SnPtU [F-43m, No. 216] / r2SCAN+SOC / net spin moment 0.64 μB/atom
Ni3CoPt4Mn [Imm2, No. 44], +3% equibiaxial strain in (001) / hybrid DFT (HSE06) / net spin moment 1.15 μB/atom